DFT results

We ran r2SCAN on Pd₂CaSi₂ (I4/mmm, No. 139) and found that its cell volume per atom is 17.4 A^3/atom.
When AlGaS₃ (Cc, No. 9) is calculated with r2SCAN, the cell volume per atom is 21.9 A^3/atom.
We ran r²SCAN+rVV10 on ZnCa₂O₂Br₂ (I4/mmm, No. 139) and found that its cell volume per atom is 18.4 A^3/atom.
When AgLiO₂ (P2₁/c, No. 14) is calculated with r²SCAN+rVV10, the cell volume per atom is 11.0 A^3/atom.